When the lanthanum bismuth oxide LaBiO3 (No. 148) is calculated with r2SCAN, the unit-cell parameter a is 6.318 Å, the cell length c is 14.93 Å, the volumetric mass density is 7.642 g/cm^3, the average nearest-neighbor distance is 2.236 Å and the separation of the closest pair of atoms is 2.203 Å.
When CrBO4 (No. 82) is calculated with PBEsol+DMFT, the maximum dynamically screened moment of a d shell in the paramagnetic state is 0.941 Bohr magnetons, the maximum instantaneous local moment of a d shell is 1.786 Bohr magnetons and the quasiparticle mass enhancement is 2.799.
We ran r²SCAN+D3(BJ) on a 2D form of hafnium ditelluride (HfTe2) (No. 166) (2 layers) and found that its energy of cleavage is 0.32 J/m².
We ran rMS-RPBEl on a Mo atom occupying a Ta lattice site (Mo_Ta) in tantalum niobium silicide TaNbSi (No. 69) (1 in 12) (remark: doubtful: it includes the strain energy of another functional's geometry) and found that its energy of substitution is 0.40 eV.